Formula  Symmetry  System  Theory  Lowest ω$_{opt}$(Γ) (< 0 if imaginary) [cm^-1]
orthorhombic HfTaNbC$_{2}$  Imm2, #44  -  MACE-MPA-0 (machine-learned potential)  109.2
rhombohedral ordered AlAs$_{0.2}$Sb$_{0.8}$  R3m, #160  at 6 GPa  DFT-r2SCAN  37.66